Computed values

ωB97M-V with measured sublimation enthalpies run on RuCl₄(g) + 4 Al(CH₃)₃(g) → Ru(s) + 4 Al(CH₃)₂Cl(g) + 4 CH₃(g) (remark: this method missed its lab check) finished: reaction enthalpy ΔH at T = 298 K = -0.88 eV
ωB97M-V with measured sublimation enthalpies and rev-vdW-DF2's formation energy of the solid run on reaction 2 Ni(PF3)4(g) + SiHCl3(g) + H2(g) → Ni2Si(s) + 8 PF3(g) + 3 HCl(g) (remark: this method missed its lab check) finished: reaction enthalpy ΔH at T = 298 K = 2.68 eV
ωB97M-V with measured sublimation enthalpies run on reaction MoO2(acac)2(g) + 1/2 N2O(g) → Mo(s) + 7/2 CH3CHO(g) + 3 CO(g) + 1/2 N2(g), acac: acetylacetonate (remark: this method missed its lab check) finished: reaction enthalpy ΔH at T = 298 K = 2.20 eV
ωB97M(2) with measured sublimation enthalpies run on reaction Rh(hfac)(CO)2(g) + 9/2 HCHO(g) → Rh(s) + 3/2 C2H2(g) + 17/2 CO(g) + 1/2 H2(g) + 6 HF(g), hfac: hexafluoroacetylacetonate (remark: the same calculation in ωB97M-V missed its lab check) finished: reaction enthalpy ΔH at T = 298 K = 1.78 eV
CCSD(T) with measured sublimation enthalpies run on conversion of Ir(CH₂CHCH₂)₃(g) + 9 O₂(g) into elemental Ir(s) + 9 CO₂(g) + 15/2 H₂(g) finished: reaction enthalpy ΔH at T = 298 K = -39.22 eV
ωB97M-V with measured sublimation enthalpies and rev-vdW-DF2's formation energy of the solid run on reaction 1/2 [CoCl2]2(g) + 3 SiH4(g) → CoSi2(s) + SiCl2(g) + 6 H2(g) (remark: this method missed its lab check) finished: reaction enthalpy ΔH at T = 298 K = -2.12 eV
ωB97M(2) with measured sublimation enthalpies and rev-vdW-DF2's formation energy of the solid run on reaction Ti(N(CH3)2)3Cp(g) + 2 SiH2Cl2(g) → TiSi2(s) + CpH(g) + 3 CH3NCH2(g) + H2(g) + 4 HCl(g) (remark: the same calculation in ωB97M-V missed its lab check) finished: reaction enthalpy ΔH at T = 298 K = 6.48 eV
ωB97M(2) with measured sublimation enthalpies and rev-vdW-DF2's formation energy of the solid run on reaction NbCp(CO)4(g) + 4 SiH3Cl(g) → NbSi2(s) + 5/3 CH3CCH(g) + 2 SiCl2(g) + 4 CO(g) + 31/6 H2(g) (remark: the same calculation in ωB97M-V missed its lab check) finished: reaction enthalpy ΔH at T = 298 K = 5.31 eV
ωB97M(2) with measured sublimation enthalpies and rev-vdW-DF2's formation energy of the solid run on reaction Ni(iPr-dad)2(g) + 4 SiH2I2(g) → NiSi2(s) + iPr-dad(g) + 2 SiI4(g) + CH3CHCH2(g) + CH2CCH2(g) + 2 HCN(g) + 6 H2(g), iPr-dad: 1,4-diisopropyl-1,4-diazabutadiene (remark: the same calculation in ωB97M-V missed its lab check) finished: reaction enthalpy ΔH at T = 298 K = 3.98 eV
ωB97M(2) with measured sublimation enthalpies and rev-vdW-DF2's formation energy of the solid run on the reaction TaCl5(g) + 13/2 SiHCl3(g) → TaSi2(s) + 9/2 SiCl4(g) + 13/2 HCl(g) (remark: the same calculation in ωB97M-V missed its lab check) finished: reaction enthalpy ΔH at T = 298 K = 3.28 eV
ωB97M-V with measured sublimation enthalpies and rev-vdW-DF2's formation energy of the solid run on reaction 2 Ru(dmbd)(CO)3(g) + 3 SiHCl3(g) → Ru2Si3(s) + 6 C2H2(g) + 6 CO(g) + H2(g) + 9 HCl(g), dmbd: 2,3-dimethylbutadiene (remark: this method missed its lab check) finished: reaction enthalpy ΔH at T = 298 K = 20.46 eV
ωB97M(2) with measured sublimation enthalpies and rev-vdW-DF2's formation energy of the solid run on reaction 3 Rh(acac)3(g) + 4 SiH4(g) → Rh3Si4(s) + 9 CH3CCH(g) + 63/8 CH2CO(g) + 9/4 CO2(g) + 8 H2(g) + 45/8 H2O(g), acac: acetylacetonate (remark: the same calculation in ωB97M-V missed its lab check) finished: reaction enthalpy ΔH at T = 298 K = 18.95 eV
ωB97M(2) with measured sublimation enthalpies and rev-vdW-DF2's formation energy of the solid run on the reaction MoO2Cl2(g) + 5/3 Si3H8(g) → MoSi2(s) + SiCl2(g) + 2 SiO(g) + 20/3 H2(g) (remark: the same calculation in ωB97M-V missed its lab check) finished: reaction enthalpy ΔH at T = 298 K = -0.14 eV
ωB97M(2) with measured sublimation enthalpies and rev-vdW-DF2's formation energy of the solid run on reaction Rh(acac)3(g) + AlCl3(g) + 12 H2(g) → RhAl(s) + 15/2 C2H4(g) + 3 HCl(g) + 6 H2O(g), acac: acetylacetonate (remark: the same calculation in ωB97M-V missed its lab check) finished: reaction enthalpy ΔH at T = 298 K = 1.59 eV
ωB97M-V with measured sublimation enthalpies and rev-vdW-DF2's formation energy of the solid run on the reaction 5 Al(CH3CH(CH2)CH3)3(g) + ScCp2Cl(g) → Al3Sc(s) + AlCp(g) + AlCl(g) + CpH(g) + 15 CH3C(CH2)CH3(g) + 7 H2(g) (remark: this method missed its lab check) finished: reaction enthalpy ΔH at T = 298 K = 13.79 eV
ωB97M-V with measured sublimation enthalpies and rev-vdW-DF2's formation energy of the solid run on the reaction TiCl4(g) + 9/2 SiH3Cl(g) → TiSi(s) + 3/2 SiHCl3(g) + 2 SiCl2(g) + 6 H2(g) (remark: this method missed its lab check) finished: reaction enthalpy ΔH at T = 298 K = 1.42 eV